{"formula": "bare TiN(100) surface", "case": "one impact of a neutral 35 eV Ar atom, incidence angle 0° from the normal, aiming point displaced 0.1 Å from the centre of the widest gap between the outermost atoms, closest approach of the incident line 1.40 Å to one topmost N and 1.58 Å to another, substrate temperature 0 K, at the moment of largest force on the projectile", "xc": "PBEsol on r2SCAN geometries", "remark": "not checked against measurements; one trajectory, not a mean", "potential energy (relative to the slab at rest and the projectile far away) [eV]": 15.52}
{"formula": "amorphous SiO2 with surface densities of 2.1 OSi(CH3)3 per nm² and 2.1 OH per nm²", "case": "one impact of a neutral 25 eV Ar atom, incidence along the normal, impact parameter b = 1.55 Å to H at height 1.8 Å above the top and b = 1.67 Å to H at height 1.9 Å above the top, aimed 0.1 Å from the highest Si atom, slab at 0 K, at maximum projectile force", "xc": "r2SCAN+rVV10 on r2SCAN geometries", "remark": "not checked against measurements; one trajectory, not a mean; a learned potential made the glass", "potential energy (relative to the slab at rest and the projectile far away) [eV]": 13.31}
{"formula": "initially clean Si(100)-p(2×2) buckled-dimer surface with F at a coverage of 13.5 × 10¹⁴ cm⁻²", "case": "one impact of a neutral 50 eV Ar atom, incident at 55° from the normal, on a line that passes 1.98 Å from F 1.0 Å above the top and 0.81 Å from F 0.9 Å above the top, slab at 0 K, at the moment of the greatest force on the projectile", "xc": "RPBE on r2SCAN geometries", "remark": "not checked against measurements; one trajectory, not a mean", "potential energy (relative to the slab at rest and the projectile far away) [eV]": 13.78}
{"formula": "Mo(110)(2×1)-O at half-monolayer coverage, threefold-hollow sites", "case": "one impact of a neutral 25 eV Xe atom, incidence along the normal, impact parameter b = 1.77 Å to O at height 1.1 Å above the top and b = 1.78 Å to O at height 1.1 Å above the top, aimed 0.1 Å from the highest Mo atom, slab at 0 K, at maximum projectile force", "xc": "RPBE on r2SCAN geometries", "remark": "not checked against measurements; one trajectory, not a mean", "potential energy (relative to the slab at rest and the projectile far away) [eV]": 13.66}
{"formula": "bare monoclinic HfO2(-111) slab", "case": "one impact of a neutral 25 eV Kr atom, impacting along the normal, in-plane distances 0.80 Å from O (1.2 Å below the top) and 1.59 Å from Hf (1.2 Å below the top), at 0 K, when the force on the projectile peaks", "xc": "r2SCAN+rVV10 on r2SCAN geometries", "remark": "not checked against measurements; one trajectory, not a mean", "potential energy (relative to the slab at rest and the projectile far away) [eV]": 12.03}
{"formula": "reconstructed bare β-Si3N4(0001)", "case": "one impact of a neutral 5 eV H atom, impacting along the normal, in-plane distances 1.78 Å from N (0.8 Å below the top) and 0.46 Å from Si (1.9 Å below the top), at 0 K, when the force on the projectile peaks", "xc": "r2SCAN+rVV10 on r2SCAN geometries", "remark": "not checked against measurements; one trajectory, not a mean", "potential energy (relative to the slab at rest and the projectile far away) [eV]": 4.12}
{"formula": "bare MgO(100) surface", "case": "one impact of a neutral 50 eV Ar atom, normal incidence, aimed 0.1 Å from the highest atom (O), path passing 0.09 Å from O at the top and 0.10 Å from Mg 2.1 Å below the top, slab at 0 K, at peak force on the projectile", "xc": "RPBE on r2SCAN geometries", "remark": "not checked against measurements; one trajectory, not a mean", "potential energy (relative to the slab at rest and the projectile far away) [eV]": 18.19}
{"formula": "single MoS2 sheet", "case": "one impact of a neutral 25 eV Xe atom, incident along the normal, aimed at a point 0.1 Å from the highest Mo atom, on a line that passes 1.77 Å from S at the top and 1.80 Å from S at the top, slab at 0 K, at the moment of the greatest force on the projectile", "xc": "PBEsol on r2SCAN geometries", "remark": "not checked against measurements; one trajectory, not a mean", "potential energy (relative to the slab at rest and the projectile far away) [eV]": 9.64}
{"formula": "uncovered Cu(111) substrate", "case": "one impact of a neutral 25 eV Kr atom, normally incident on a substrate at 0 K, aimed 0.1 Å off the outermost copper atom, along a line 0.10 Å from top-layer copper and 1.36 Å from copper 2.1 Å beneath the top, when the projectile experiences its largest force", "xc": "RPBE on r2SCAN geometries", "remark": "not checked against measurements; one trajectory, not a mean", "potential energy (relative to the slab at rest and the projectile far away) [eV]": 13.23}